crystal & symmetry & system & theory & result \\
\hline
Zr$_{2}$Sn & No. 129 & - & DFT (r2SCAN) & mean atomic volume 23.0 Å^3/atom \\
Hf$_{3}$S$_{5}$Te & No. 156 & - & optB88-vdW & D(E) averaged from about 0.2 eV below to about 0.2 eV above E$_{F}$ 0.204 states/eV per atom \\
Sn$_{2}$Ge$_{3}$Se$_{2}$Te$_{3}$ & No. 44 & - & PET-OMat-S (machine-learned potential) & minimum optical phonon frequency ω$_{min}$ at the Γ point (imaginary modes negative) -105.3 cm^-1 \\
NbMnPd$_{6}$ & No. 123 & at 10 GPa & PBEsol+SOC & D(E) averaged from about 0.2 eV below to about 0.2 eV above E$_{F}$ 0.333 states/eV per atom; maximum local spin moment 3.881 Bohr magnetons; max. abs. orbital moment on a single atom 0.013 Bohr magnetons \\